At the r²SCAN level, orthorhombic Ag5BS4 (Pmmn) shows an interband threshold energy Eib of 1.01 eV, a total solar absorptance of an opaque surface of 70 %, a VLT (10 nm film) of 54 %, a width of the hyperbolic frequency range of 0.00 eV and a ⟨ε2^inter⟩ (800–2500 nm) of 1.6.

According to r²SCAN, orthorhombic TiIr2 (Cmmm) has a number of electrons in occupied 3d states per Ti atom of 2.8, an occupied Ti 3d band center relative to the Fermi level of -2.50 eV, a number of electrons in occupied 5d states per Ir atom of 7.9 and an occupied Ir 5d band center relative to the Fermi level of -3.28 eV.

According to r²SCAN+rVV10, rhombohedral Sc3In3TiSe8 (R-3m) has a size of the In NMR quadrupolar coupling CQ of 65.3 MHz, a highest ν_NQR(In) of 10.9 MHz, an electric field gradient Vzz at Ti of -1.55 ×10²¹ V/m², a η of the EFG at Ti of 0.00, a size of the Ti NMR quadrupolar coupling CQ of 9.25 MHz and a highest ν_NQR(Ti) of 1.98 MHz.

At the r²SCAN level, monoclinic AgAu2Zn2 (C2/m) shows a bulk modulus K of 124 GPa.

According to HSE06, orthorhombic CsTbZnS3 (Cmcm) (remark: 4f levels left out) has a theoretical direct band gap of 3.64 eV.

At the r²SCAN level, monoclinic Y3Au8Al3 (C2/m) shows a L* value of 82, a CIELAB a* (+ red, − green) of 1, a CIELAB yellow-blue coordinate b* of 7 and a C*ab of 7.

At the r²SCAN+U level, orthorhombic CuMg2O3 (Immm) shows an average QTAIM charge of Cu of 1.17 e, an average QTAIM charge of Mg of 1.75 e and an average QTAIM charge of O of -1.55 e.

At the r²SCAN level, Ba5H(BO3)3 (C2221) shows a volume of 17 Å3/atom.

According to r²SCAN+U, SrCo2(AsO4)2 (R-3) has a size of the Co NMR quadrupolar coupling CQ of 107 MHz, a highest ν_NQR(Co) of 22.9 MHz, an electric field gradient Vzz at As of -7.72 ×10²¹ V/m², a η of the EFG at As of 0.00, a size of the As NMR quadrupolar coupling CQ of 58.0 MHz and a highest ν_NQR(As) of 29.0 MHz.

According to r²SCAN, EuP5O14 (P21/c) has a mh* (16° from a) of 28 mₑ, a mh at 16° to the (001) plane normal of 33 mₑ and an effective hole mass parallel to b of 43 mₑ.

According to r²SCAN, SrCe2ZnN4 (Cmcm) has an average QTAIM charge of Sr of 1.51 e, an average QTAIM charge of Ce of 2.00 e, an average QTAIM charge of Zn of 0.91 e and an average QTAIM charge of N of -1.61 e.

According to r²SCAN+rVV10, monoclinic Rb3Ce2BiTe6 (C2/m) has a net magnetic moment μ of 0.2 μ_B/atom.

According to r²SCAN, rhombohedral Mn6GaC (R-3) has a Mn–C nearest-neighbor distance of 1.98 Å and a Mn–Ga nearest-neighbor distance of 2.74 Å.

According to r²SCAN+U, monoclinic MgNiF5 (P21/c) has a volume of 11 Å3/atom.

At the r²SCAN level, triclinic MgAu8Ga2 (P-1) shows an Au–Ga nearest-neighbor distance of 2.58 Å and a Mg–Au nearest-neighbor distance of 2.81 Å.

According to HSE06, trigonal RbAgTcCl6 (P-31c) has a theoretical Eg of 2.6 eV.

At the r²SCAN level, rhombohedral Sc2Ir3Ge (R-3m) shows an unscreened Drude ħω_p of 4.07 eV, a minimum Drude plasma frequency over polarization directions of 3.29 eV, a lowest-energy plasmon of 15.71 eV, a plasmonic quality factor −ε1/ε2 at 633 nm of 0.11, a total solar absorptance of an opaque surface of 39 % and a VLT (10 nm film) of 19 %.

According to r²SCAN, tetragonal NiIr (P4/mmm) has a net magnetic moment μ of 0.0 μ_B/atom.

At the r²SCAN level, trigonal HfNbGeC (P-3m1) shows a volume of 15 Å3/atom.

According to r²SCAN, tetragonal La2Ru3Si5 (P4/mnc) has an average QTAIM charge of La of 1.44 e, an average QTAIM charge of Ru of -0.88 e and an average QTAIM charge of Si of -0.05 e.

According to r²SCAN, RaSbO2Br (Cmcm) has an average volume of radium atoms by Bader partitioning of 29.2 Å³, an average volume of antimony atoms by Bader partitioning of 21.8 Å³, an average volume of oxygen atoms by Bader partitioning of 15.4 Å³ and an average volume of bromine atoms by Bader partitioning of 37.8 Å³.

At the r²SCAN level, tetragonal MgIn5Sn4 (P4/mmm) (remark: elastically unstable) shows an elastic modulus c11 of 45.4 GPa, an elastic modulus c12 of 41.1 GPa, an elastic modulus c13 of 41.1 GPa, an elastic modulus c33 of 73.1 GPa, an elastic modulus c44 of -0.5 GPa and an elastic modulus c66 of 24.9 GPa.

At the r²SCAN level, tetragonal Hf5Co4In (P4/mmm) shows a number of electrons in occupied 5p states per In atom of 2.4 and an occupied In 5p band center relative to the Fermi level of -3.04 eV.

At the r²SCAN+rVV10 level, rhombohedral K4CdAs2 (R-3m) shows a ratio of bulk modulus to shear modulus of 2.14, a speed of longitudinal sound waves of 3.24 km/s, a transverse sound velocity of 1.74 km/s, an average sound speed v_avg of 1.94 km/s, a characteristic Debye temperature Θ of 172 K and an amorphous limit of the lattice thermal conductivity of 0.33 W m-1 K-1.

According to r²SCAN, TiV2Mo2 (Cmcm) has a density of electronic states at εF of 0.99 per eV per atom.

At the r²SCAN level, orthorhombic LaIn5 (Immm) shows an interband ε2 at 0.5 eV of 90, an interband ε2 at 0.75 eV of 78, an interband ε2 at 1 eV of 68, an interband ε2 at 1.25 eV of 54, an interband ε2 at 1.5 eV of 42 and an interband ε2 at 2 eV of 26.

According to r²SCAN+rVV10 shifted to the HSE06 gap, Ba2InTe4 (P-1) has a refractive index at 589 nm for light polarized at 45° to b of 2.88, a refractive index at 589 nm for light polarized at 35° to a of 2.94 and an index of refraction at 589 nm for light polarized 20° from the c-axis of 3.01.

According to r²SCAN, tetragonal BaPd2Zn9 (I41/amd) has an absorption cross section per particle volume (C_abs/V) for a small sphere immersed in water, 400 to 700 nm of 18 μm²/μm³ and an absorption cross section per particle volume (C_abs/V) for a small sphere immersed in water, 700 to 1350 nm of 3.7 μm²/μm³.

At the r²SCAN+rVV10 level, C6H4N6 (P21/c) shows an energy separation between the two highest valence bands of 0.00 eV.

According to r²SCAN, orthorhombic TbFe6Sn6 (Cmcm) has a density of electronic states at εF of 0.36 per eV per atom.

At the r²SCAN level, tetragonal La2Ir4ZnSb3 (P-4m2) shows an electric field gradient Vzz at La of 4.96 ×10²¹ V/m², a η of the EFG at La of 0.00, a size of the La NMR quadrupolar coupling CQ of 24.7 MHz, a highest ν_NQR(La) of 5.29 MHz, an electric field gradient Vzz at Zn of -0.30 ×10²¹ V/m² and a η of the EFG at Zn of 0.00.

According to r²SCAN+U, trigonal NiTiWO6 (P-31c) has an average QTAIM charge of Ni of 1.45 e, an average QTAIM charge of Ti of 2.37 e, an average QTAIM charge of W of 3.19 e and an average QTAIM charge of O of -1.17 e.